Computed values

compound  case  method  remark  result
a-SiO2 with OH coverage of 4.1 nm⁻²  C atom (in a molecule with no bond to the surface; bonded to H, 2 C and Ru; one of 4 alike) of intact adsorbed tricarbonyl(1,3-cyclohexadiene)ruthenium, at a coverage of 0.69/nm²  PBEsol ΔSCF on r²SCAN+rVV10 geometries  its lab check passed, but had no case like this; one small patch, and a learned potential made the glass; the surface is metastable, as it has a lower form  C 1s XPS binding energy referred to the vacuum level of the surface before adsorption and calibrated to a single measured peak 289.91 eV
Ru(0001) surface with a 1/4 ML p(2×2) oxygen adlayer in hcp hollow sites  C atom (in CF; bonded to F, and to 3 Ru of the surface) of reacted CF2 (split into CF (on Ru) and F (on Ru)), at a coverage of 0.99/nm²  PBEsol ΔSCF on r²SCAN+rVV10 geometries  its lab check passed, but had no case like this; other products may be lower  C 1s core-level binding energy relative to EF (calibrated against one experimental peak) 285.22 eV